DFT results

low-density a-InGaZnO₄ model with ρ = 5.24 g·cm⁻³, O atom (neighbours Ga at 1.94 Å (which has 5 O), Zn at 1.97 Å (4 O), Zn at 2.09 Å (4 O), In at 2.16 Å (5 O)), quenched sample no. 1, free of defects
functional: HSE06 ΔSCF on r²SCAN geometries
remark: not checked against measurements; a learned potential made the glass
O 1s binding energy relative to the average for oxygen in the defect-free film: 0.32 eV